First-principles data

At the rev-vdW-DF2 level, the reaction TiCpCl3* + SiH3* → TiCpCl2* + SiH3Cl* on Si/Ti-terminated C54-TiSi2(131) (axes a < b < c) (remark: a much lower path may exist) shows a Ti-Cl separation at the saddle point for the dissociating bond of 3.31 Å, a Cl-Si separation at the saddle point for the nascent bond of 2.20 Å, a magnitude of the TS imaginary frequency with the slab atoms held fixed of 45 cm^-1, a q_ads(TS), net Bader charge of -0.50 e and a ΔZPE‡ (forward) of 0.04 eV.
According to rev-vdW-DF2, the reaction TiCpCl3* → TiCpCl2* + Cl* on Al-terminated Al3Ti(110) precovered with 17.9 Ti per nm² (lateral cell area: 1.4 nm²) (remark: the surface itself rearranges; the program warned about an electronic state; the layer rearranges into a lower form than its reference) has a Ti-Cl separation at the saddle point for the dissociating bond of 3.23 Å, a magnitude of the TS imaginary frequency with the slab atoms held fixed of 90 cm^-1 and a ΔZPE‡ (forward) of -0.01 eV.